* Br6 In1 K2 Np1 (P21/c, #14): r²SCAN+U ΔH_f -1.73 eV/atom
* C1 Ga2 Ti6 (P4/mmm, #123): r2SCAN V_zz at the Ga nucleus -0.21 ×10²¹ V/m², Ga-site field-gradient asymmetry parameter 0.00, Ga NQCC (absolute value) 0.864 MHz, highest Ga NQR frequency 0.432 MHz, V_zz at the C nucleus 0.22 ×10²¹ V/m², C-site field-gradient asymmetry parameter 0.00
* Al1 F6 Na2 Rb1 (P21/c, #14): r2SCAN computed electronic band gap 7.33 eV
* Ca2 Cu2 In1 (Immm, #71): r2SCAN n(Cu 3d) per atom summed over filled states 9.8, occupied Cu 3d band center relative to the Fermi level -2.97 eV, n(In 5s) per atom summed over filled states 1.6, occupied In 5s band center relative to the Fermi level -5.54 eV, n(In 5p) per atom summed over filled states 3.4, occupied In 5p band center relative to the Fermi level -1.82 eV
* C24H18N6O2 (P-1, #2): r²SCAN+rVV10 atomic volume 9.0 Å³/atom
* As1 Ba4 O1 Te1 (Cmcm, #63): r²SCAN+rVV10 nearest-neighbour bond length d(Ba–O) 2.59 Å, nearest-neighbour bond length d(Ba–As) 3.21 Å, nearest-neighbour bond length d(Ba–Te) 3.51 Å
* Ag5 La1 Sc4 (P4/mmm, #123): r2SCAN Drude plasma frequency 4.40 eV, root-mean-square Fermi velocity 4.83 ×10⁵ m/s, ρλ 12.7 ×10⁻¹⁶ Ω m², lowest free-carrier plasma energy 2.94 eV, maximum plasma frequency 4.98 eV, resistivity–mean free path product along the best axis 10.0 ×10⁻¹⁶ Ω m²
* zirconium tungstomolybdate (ZrWMoO8) (P3m1, #156): HSE06 computed electronic band gap 4.76 eV
* Ga3 La1 Rh2 (P6/mmm, #191): r2SCAN shear modulus G 29.6 GPa, modulus of elasticity in tension 82.4 GPa, Poisson's ratio 0.39, density 8.57 g cm⁻³, bulk modulus of elasticity 124 GPa, universal anisotropic index 1.5
* Mg30ZnTiO32 (P4/mmm): r²SCAN+U V_zz at the Zn nucleus 0.41 ×10²¹ V/m², Zn-site field-gradient asymmetry parameter 0.08, Zn NQCC (absolute value) 1.22 MHz, highest Zn NQR frequency 0.366 MHz, V_zz at the Ti nucleus 5.78 ×10²¹ V/m², Ti-site field-gradient asymmetry parameter 0.13
* Au1 La1 Pt1 (Imm2, #44): r2SCAN λ at the reflectance dip 620 nm, reflectance R(λ_dip) 40 %
* Mn22AlC6 (Fm-3m): r2SCAN Drude plasma frequency 0.96 eV, root-mean-square Fermi velocity 0.75 ×10⁵ m/s, ρλ 45.3 ×10⁻¹⁶ Ω m²
* Cl5 Co1 Pb1 Rb1 (C2/c, #15): r²SCAN+U+rVV10 total magnetic moment per atom 0.00 μB/atom
* Ga1 Nb4 Te8 (R3m, #160): r²SCAN+rVV10 shifted to the HSE06 gap ordinary refractive index at 589 nm 3.33, refractive index along the c axis at 589 nm 3.44
* La5 Te7 (C2/m, #12): r²SCAN+rVV10 stiffness coefficient c11 66.7 GPa, stiffness coefficient c12 37.3 GPa, stiffness coefficient c13 37.9 GPa, stiffness coefficient c22 82.1 GPa, stiffness coefficient c23 31.1 GPa, stiffness coefficient c33 72.5 GPa
* As1 P3 Ru2 (Pm, #6): r2SCAN m*_DOS (electrons) 1.4 m₀, conduction band effective density of states N_c at 300 K 3.9e+19 per cm³, gap to the next-higher conduction band 0.30 eV, hole mass 0.32 m₀, m*_DOS,h 0.52 m₀, effective density of states in the valence band at 300 K 9.4e+18 per cm³